Simulation summary

| Crystal | Symmetry | Case | Method | Remark | Result |
|---|---|---|---|---|---|
| (100) Co2Ni3Pd surface | C2/m, #12 | 8.2 Å thick layer | PBEsol | - | net spin moment 1.01 μ_B/atom |
| As2STe2 | R-3m, #166 | - | PET-OMat-S+D3(BJ) (machine-learned potential) | - | lowest zone-centre optic mode frequency (negative when imaginary) 50.54 cm-1 |
| As2AuBaPt | P4/nmm, #129 | - | HSE06 | - | DOS within ~0.4 eV of EF 0.264 states/eV per atom |
| open-framework silicon (Si24) | - | substitutional tungsten dopant (W_{Si}) (site 2 of 3), 1 of 36 replaced | PBEsol | - | total spin magnetic moment of the cell 2 μB; maximum site-projected spin moment 1.027 μB |
| GeIr2LaP | Cmme, #67 | silicon-on-germanium substitution (Si_{Ge}), 1 of 6 replaced | optB86b-vdW | doubtful: it includes the strain energy of another functional's geometry | ΔE_sub -0.46 eV |
| MoSSe | - | phosphorus-on-sulfur substitution (P_{S}) in a sheet, 1 of 12 replaced | HSE06 | doubtful | E_vac − E_CBM 5.52 eV |
| CoLa2MgO6 | R-3, #148 | rhodium-on-cobalt substitution (Rh_{Co}), 1 of 4 replaced | r²SCAN+rVV10 | - | calculated maximum bandgap in the neighbourhood of the Fermi energy 0.889 eV; calculated HOMO-LUMO energy gap ΔEHL 0.000 eV |
| C6GeSi6Sn | Cm, #8 | - | HSE06 | - | DOS within ~0.4 eV of EF 0.062 states/eV per atom |
| AsGa4Sb3 | Cm, #8 | - | rev-vdW-DF2 | doubtful: it includes the strain energy of another functional's geometry | ΔH_mix relative to GaAs (P63mc) and GaSb (P63mc) 21.78 meV atom⁻¹ |
| Cu2Li14O9 | P-3, #147 | - | N12 | - | DOS within ~0.4 eV of EF 0.395 states/eV per atom; degree of spin polarisation around EF -60.93 %; maximum site-projected spin moment 0.474 μB |
| TaOI2 | - | neutral I vacancy (site 1 of 2) in a sheet, 32-atom cell | PBEsol | - | calculated maximum bandgap in the neighbourhood of the Fermi energy 0.931 eV; calculated HOMO-LUMO energy gap ΔEHL 0.000 eV |
| Cr3Rh5 | Amm2, #38 | - | PBEsol | doubtful | bulk modulus B 265 GPa |
| GePt4Si3Ta4 | Cm, #8 | - | r²SCAN+SOC | - | volume per atom 15.6 Å³ per atom |
| (11-20) Nb2Ta6Ti surface | P-3m1, #164 | 4.6 Å thick layer | HSEsol | - | calculated bandgap energy 0.00 eV |
| As3In8P4Sb | P3m1, #156 | neutral missing phosphorus atom (v_{P}) (site 3 of 4), 48 atoms per supercell | r²SCAN+D4 | doubtful: the moment doesn't fit the electron count, so bands are partly filled on this k-mesh | total spin magnetic moment of the cell 0.501 μB; maximum site-projected spin moment 0.045 μB |
| tolovkite (IrSSb) | - | (001) facet, 12.1 Å thick layer | HISS | - | E_vac − E_CBM 4.26 eV |
| Ba2Pt3 | Cmce, #64 | - | r2SCAN | - | ΔEf -0.90 eV per atom |
| CoI4Rb2 | P2_1/m, #11 | neutral cobalt interstitial (Co_{i}), 28 atoms per supercell | EV93 | - | total spin magnetic moment of the cell 13 μB; maximum site-projected spin moment 2.308 μB |
| MnNi2Ga3 | P4/mmm | (110) surface, 7.7 Å film | r2SCAN | - | surface formation energy 1.24 J m⁻² |
| B11 CuTi | - | lithium-on-copper substitution (Li_{Cu}), 1 of 16 replaced | PBEsol | - | DOS within ~0.4 eV of EF 0.605 states/eV per atom |
| TiNbAlC | P-3m1 | - | r2SCAN | - | DOS within ~0.4 eV of EF 0.324 states/eV per atom |
| In6Pd5 | C2/m, #12 | neutral missing indium atom (v_{In}) (13-fold site), 33-site supercell, μ_Pd at the Pd-rich limit | PBEsol | - | E_f 0.53 eV |
| Ta2MoPd | P4/mmm | (110) surface, 6.9 Å film | HSE06 | - | work function φ 4.65 eV |
| CaF6InV | P312, #149 | - | PBEsol | - | calculated maximum bandgap in the neighbourhood of the Fermi energy 1.857 eV; calculated HOMO-LUMO energy gap ΔEHL 0.078 eV |
| LaY2In3 | P4/mmm | Ge substituting for In (14-fold site), 1 in 12 | r2SCAN | - | ΔE_sub 0.18 eV |
| CaTiF6 | - | (001) film, about 8 Å thick, with H for the outermost F | HSE06 | - | calculated min. direct gap 4.519 eV |
| AuO2Pd | P6_3/mmc, #194 | gallium-on-gold substitution (Ga_{Au}), 1 of 8 replaced | r2SCAN | - | ΔE_sub -1.09 eV |
| Bi2Sb2S2TeSe3 | Cm | - | rev-vdW-DF2 | - | ΔH_mix relative to BiSbSTe2 (Cm) and BiSbSSe2 (Cm) 19.27 meV atom⁻¹ |
| Cu4S7SeSn2Zn2 | P1, #1 | closely spaced dopants | r2SCAN | doubtful: the reference from which the result counts may be unsound | pair interaction energy E_int (negative values indicate attraction) -0.022 eV |
| (10-10) Nb3Pt2Ta3 surface | R32, #155 | 6.3 Å thick layer | r2SCAN | - | work function φ 4.02 eV |
| (11-20) Ga2Pt2Rh surface | P-3m1, #164 | 8.2 Å thick layer | LDA | - | work function φ 5.18 eV |
| Ba4In3GaBi4 | P3m1 | - | LDA | - | calculated bandgap energy 0.46 eV |